Calculated properties

1. tetragonal HfSn₃Se₈ [I-42m], -0.75% (001) biaxial strain: DFT (PBEsol) V/N 25 Å³ per atom
2. HfV4C3 [P63/mmc], at 5 GPa: MACE-MPA-0 (machine-learned potential) V/N 11 Å³ per atom